r2SCAN gives the metal-to-metal interface of fcc Ir(111) with an interfacial H dose of 12.1 × 10¹⁴ at/cm² (listed from the bottom up, close-packed rows parallel, the two leads aligned) (remark: an idealized interface) a net Bader charge per area of the H of -1.2 e/nm².